Simulation summary

hexagonal GdCuGe in P6₃/mmc by r2SCAN meta-GGA → DOS within ~0.2 eV of EF 0.286 states/eV per atom, spin polarisation near the Fermi level 67.19 %, max. atomic spin moment ms 6.817 Bohr magnetons